Q: What does r²SCAN give for monoclinic Hf3Si5Ti2Zr2 (C2) (under an applied pressure of 6 GPa)?
A: The mean atomic volume is 16.9 Å³ per atom.

Task: estimate the PET-OMat-S (machine-learned potential) result for orthorhombic C3MoN3Ta5 (Imm2).
Answer: bulk modulus K 291 GPa

Task: estimate the PBE result for Hf5Al2C3 (R-3m).
Answer: D(E) averaged from about 0.2 eV below to about 0.2 eV above E_F 0.256 states/eV per atom

Q: What does PBE give for rhombohedral CNNaO (R3m) (ε_[0001] = +2.4%, uniaxial)?
A: The lattice parameter a is 3.652 Å, the c lattice constant is 15.56 Å, the ρ_calc is 1.802 g/cm³, the average nearest-neighbor distance is 1.526 Å, the shortest N–X distance (X in the first shell) is 1.195 Å and the maximum first-shell N–neighbour separation r_max is 1.195 Å.
As measured, unstrained CNNaO (F5_1 type, R3m) has a density of 1.937 g/cm³. As measured, unstrained CNNaO (R3m) has a = 3.576, c = 15.1 Å.

Task: estimate the PBEsol result for cubic CuNi (Pm-3m).
Answer: Fermi velocity averaged over the Fermi surface 2.101 10⁵ m/s, largest single-site spin moment (m_max) 0.166 μ_B and relative energy E_rel vs. the CuPt-type polymorph 77.37 meV/atom

Task: estimate the PET-OMat-S (machine-learned potential) result for hexagonal Co3Ge2SiTi3 (P-62m).
Answer: E_f -0.67 eV atom⁻¹

Q: What does SevenNet-0 (machine-learned potential) give for KSbO2 (R-3m)?
A: The mean atomic volume is 17.0 Å³ per atom.

Task: estimate the PET-OMAD-S+D3(BJ) (machine-learned potential) result for tetragonal GaLaO4Sr (I4mm) (ε_[110] = +2%, uniaxial).
Answer: total energy per atom referenced to zero strain 2.273 meV/atom and uniaxial tensile stress (negative in compression) 2.711 GPa

Q: What does PBE give for rhombohedral CNNb2 (R-3m) (ε_[0001] = +1.6%, uniaxial)?
A: The calculated band-gap energy is 0.00 eV.

Q: What does PBEsol give for Ba2TiNbO6 (P4/mmm) (at 5 GPa)?
A: The D(E) averaged from about 0.2 eV below to about 0.2 eV above E_F is 0.190 states/eV per atom.

Task: estimate the PBE result for monoclinic ordered Co2Hf0.5Zr0.5Si2 (C2/m).
Answer: mean atomic volume 13.6 Å³ per atom

Q: What does rigid-ion Morse (force field) give for tetragonal Ba3O9Ti2Zr (P4mm) (ε_[001] = +1%, uniaxial) (remark: doubtful)?
A: The mean atomic volume is 13.6 Å³ per atom.

Task: estimate the rigid-ion Morse (force field) result for monoclinic ordered Mg0.5Zn0.5O (Cm) (biaxially strained by +0.75% in the (001) plane).
Answer: mean atomic volume 11.9 Å³ per atom

Task: estimate the GFN1-xTB (tight binding) result for Ti2CN (P3m1) (+2.4% uniaxial strain along [0001]).
Answer: mean atomic volume 9.6 Å³ per atom

Task: estimate the TPSS result for cubic O3SrZr (Pm-3m) (biaxially strained by +2% in the (111) plane).
Answer: direction-averaged hole mass m_h (harmonic mean) 1.311 m_0

Q: What does SevenNet-0 (machine-learned potential) give for tetragonal As2Ni2Sr (I4/mmm)?
A: The E_f is -0.68 eV atom⁻¹.